Computed values

CdSiSbAs (I2$_{1}$2$_{1}$2$_{1}$)
functional: HSE
G$_{H}$: 30.37 GPa
E$_{Hill}$: 77.70 GPa
enthalpy of mixing ΔH$_{mix}$ from the I$\bar{4}$2d end members CdSiAs$_{2}$ and CdSiSb$_{2}$: 27.19 meV per atom
ν$_{VRH}$: 0.279
speed of sound (longitudinal, polycrystalline): 4.372 km s⁻¹
polycrystalline transverse sound velocity: 2.419 km s⁻¹